DFT results

- monoclinic Cs(O2)2Cl in Cm: r²SCAN ΔEf -0.72 eV atom⁻¹; vs expt.: Cs(O2)2Cl (Pnma): formation enthalpy = -443.1 kJ/mol (298 K)
- ScSi3 in Imma: r²SCAN ΔEf -0.22 eV atom⁻¹
- monoclinic K3SnTe3 in C2/m: r²SCAN ΔEf -1.00 eV atom⁻¹
- Au5SbS4 in P-1: r2SCAN+rVV10 ΔEf -0.12 eV atom⁻¹
- trigonal AlMo4N8 in P-3, non-spin-polarized: r²SCAN ΔEf -0.48 eV atom⁻¹
- Li2Zn3P2H2 in P21: r²SCAN ΔEf -0.38 eV atom⁻¹
- triclinic Bi3TaO8 in P-1: r²SCAN ΔEf -1.75 eV atom⁻¹
- rhombohedral CdNiO2 in R-3m: r²SCAN ΔEf -1.14 eV atom⁻¹
- K2Ca(SO4)2·H2O in P21/m: r2SCAN+rVV10 ΔEf -2.04 eV atom⁻¹; vs expt.: formation enthalpy = -3172 kJ/mol for K2Ca(SO4)2(H2O) (syngenite, 298 K)
- rhombohedral Zr2OSe3 in R-3m: r2SCAN+rVV10 ΔEf -2.09 eV atom⁻¹
- monoclinic SrMoSiO6 in C2/m: r²SCAN ΔEf -2.70 eV atom⁻¹
- orthorhombic SrCa2In2N4 in Cmmm: r²SCAN ΔEf -0.61 eV atom⁻¹
- hexagonal YN (yttrium mononitride) in P6_3/mmc: r²SCAN ΔEf -1.85 eV atom⁻¹; vs expt.: YN (cubic, Fm-3m): formation enthalpy = -299.2 kJ/mol (298 K)
- monoclinic Hf5Ti2B2 in P2_1/m: r²SCAN ΔEf -0.38 eV atom⁻¹
- Ni4RhIn in P3m1: r²SCAN ΔEf 0.03 eV atom⁻¹
- hexagonal SrNi5 in P6/mmm: r²SCAN ΔEf 0.02 eV atom⁻¹
- hexagonal ThGaSi in P6/mmm: r²SCAN ΔEf -0.69 eV atom⁻¹
- WO2Cl2 in Pmc21: r2SCAN+U+rVV10 ΔEf -1.63 eV atom⁻¹; vs expt.: WO2Cl2 (Immm): formation enthalpy = -780.3 kJ/mol (298.15 K)
- HSi2O3F3 in P3: r²SCAN ΔEf -2.79 eV atom⁻¹
- triclinic Ag2Ir2O5 in P1: r²SCAN ΔEf -0.66 eV atom⁻¹
- monoclinic SnMoO5 in P2_1/c: r2SCAN+rVV10 ΔEf -1.98 eV atom⁻¹
- trigonal Li3Co2CrO6 in P-3m1: r2SCAN+U ΔEf -1.93 eV atom⁻¹
- BiCuTiO4 in Pca21: r2SCAN+rVV10 ΔEf -1.99 eV atom⁻¹
- Zr2TiO6 in I41/amd: r²SCAN ΔEf -3.54 eV atom⁻¹
- trigonal Y2Mn2Te5 in P-3: r2SCAN+rVV10 ΔEf -1.15 eV atom⁻¹
- rhombohedral Hf3Ta3Bi2 in R32: r²SCAN ΔEf 0.11 eV atom⁻¹
- triclinic BaIn2ZrSe6 in P-1: r²SCAN ΔEf -1.25 eV atom⁻¹
- triclinic GeSbBr8 in P-1: r2SCAN+rVV10 ΔEf -0.55 eV atom⁻¹
- tetragonal Zn2SiO3Se in I4/mmm: r2SCAN+rVV10 ΔEf -1.97 eV atom⁻¹
- TaW2N5 in C2/m: r²SCAN ΔEf -0.63 eV atom⁻¹
- NH4Cu2F5·NH3 in Cc: r2SCAN+rVV10 ΔEf -1.14 eV atom⁻¹
- CuZr2O5 in I4/m: r²SCAN ΔEf -2.84 eV atom⁻¹